Computed values

Boltzmann equation in r²SCAN run on MoO₃ in Pc, temperature: 300 finished: κ_l,avg (300 K, phonon BTE, r2SCAN) = 4.47 W/(m·K), lattice thermal conductivity along the least conductive direction at 300 K (BTE, r2SCAN) = 3.50 W/(m·K), κ_L anisotropy (max/min) at 300 K from the r²SCAN phonon BTE = 1.44, average relative linewidth ⟨Γ/ω⟩ at 300 K from the r2SCAN phonon Boltzmann equation = 2.06 %, fraction of the phonon thermal conductivity carried by interband tunneling at 300 K (r2SCAN BTE) = 10.52 %
r2SCAN run on Bi₂Ti₂O₇ in Cc, (10-2) slab finished: specific surface energy = 0.85 J/m²
r2SCAN run on CsHf₂Zr₄As₃Te₆ in C2/m finished: mean atomic volume = 32.4 Å3/atom
r2SCAN run on Ba₆IrSb in R3 (remark: the magnetic order is undecided) finished: site magnetic moment (max.) = 0.06 μB, saturation magnetisation μ_0M_s = 0.04 T, absolute spin polarisation at the Fermi level = 9 %
r2SCAN run on Pd5InAs in P4/mmm, interstitial H finished: V(host + one H atom) − V(host) = 5.1 Å3, net spin moment change of the simulation cell after inserting one hydrogen atom = 0.00 μB
r²SCAN+rVV10 run on VS₃ in P2₁/m finished: MFP below which phonons contribute 50% of κ_lat at 300 K (r²SCAN, BTE) = 27.9 nm, relative weight of four-phonon processes in the scattering of heat-conducting phonons at 300 K (r2SCAN Boltzmann transport) = 14.9 %
r2SCAN run on Ba₄IrIn in C2/c finished: mean atomic volume = 39.7 Å3/atom
Boltzmann equation in r²SCAN run on ScOF in Pmn21, temperature: 300 finished: orientationally averaged κ_lat at 300 K from r2SCAN = 8.4 W/(m·K), lattice thermal conductivity along the least conductive direction at 300 K (BTE, r2SCAN) = 5.77 W/(m·K), κ_L anisotropy (max/min) at 300 K from the r²SCAN phonon BTE = 1.76, average relative linewidth ⟨Γ/ω⟩ at 300 K from the r2SCAN phonon Boltzmann equation = 2.43 %, fraction of the phonon thermal conductivity carried by interband tunneling at 300 K (r2SCAN BTE) = 4.90 %
r2SCAN run on NaTiWCo₂As₃ in P3m1, (01-14) slab, NM calculation (remark: may be polar) finished: specific surface energy = 1.43 J/m²
r2SCAN run on K₂HgGeTe₄ in I-42m finished: mean atomic volume = 34.0 Å3/atom
r2SCAN run on TlBa₂PbTi₂Nb₂O₁₂ in P-4m2, (100) slab finished: specific surface energy = 1.04 J/m²
r2SCAN run on Ta4V5Cr3 in P-6m2 finished: formation enthalpy = -0.08 eV atom⁻¹